Computed values

rhombohedral Ti₆AgSe₈ in R3̄ | r²SCAN | bulk modulus: 55 GPa
trigonal MgYRh₂Si₂ in P3̄m1 | HSE06 | bulk modulus: 122 GPa
cubic Nb₇Ru in Im3̄m | PBEsol | bulk modulus: 201 GPa
trigonal CsScMnI₆ in P312 | PET-OMat-S (machine-learned potential) | bulk modulus: 10 GPa
cubic Rb₂TlAuH₆ in Fm3̄m | PET-MAD-S 1.6 (machine-learned potential) | bulk modulus: 25 GPa
Mn5ZnGa4 in P4/mmm | SevenNet-0 (machine-learned potential) | bulk modulus: 101 GPa
orthorhombic Mo₂CuCo₅ in Amm2 | MACE-MPA-0 (machine-learned potential) | bulk modulus: 232 GPa
RbIrSbO6 in P312 | MACE-MPA-0 (machine-learned potential) | bulk modulus: 37 GPa
MgNi2Al in P63/mmc | PBEsol | bulk modulus: 106 GPa
V4W5 in I4/mmm | PET-OMat-S (machine-learned potential) | bulk modulus: 240 GPa
rhombohedral LiRuBi₂O₆ in R3 | SevenNet-l3i5 (machine-learned potential) (remark: not the ground state) | bulk modulus: 49 GPa
trigonal CdZn₂S₃ in P3m1 | MACE-MPA-0 (machine-learned potential) | bulk modulus: 61 GPa
tetragonal HfCuGeSi in P4/nmm | MACE-MPA-0 (machine-learned potential) | bulk modulus: 125 GPa
PbSb2O6-type nickel antimonate | r²SCAN | bulk modulus: 151 GPa
tetragonal Y₂AsBi in P4/mmm | SevenNet-0 (machine-learned potential) | bulk modulus: 66 GPa
SrZn2YTe4 in P2/m | r²SCAN | bulk modulus: 38 GPa
tetragonal BaAgPb₆ in P4/mmm | PBEsol | bulk modulus: 41 GPa
cubic Mn₂CoPb in F4̄3m, at the lattice parameters of Mn₂CoGe | PBEsol | bulk modulus: 399 GPa
IrAlF6 in R-3 | PET-OMat-S (machine-learned potential) | bulk modulus: 41 GPa
tetragonal Tl₂HCl in P4/mmm | r²SCAN | bulk modulus: 22 GPa
orthorhombic SnClI in Pnma | vdW-DF2 | bulk modulus: 12 GPa
Ti4CoCu3 in I4mm | EAM (force field) | bulk modulus: 112 GPa
RuAl2 in Pnma | vdW-DF2 | bulk modulus: 141 GPa
InAlPBi in P3m1, on the lattice of InAlPSb | r²SCAN | bulk modulus: 66 GPa